Simulation summary

orthorhombic K3CrS4 (No. 42)
functional: r²SCAN
ΔHf: -1.11 eV/atom

BaCu2Ge2 (C2/m)
functional: r²SCAN
ΔHf: -0.34 eV/atom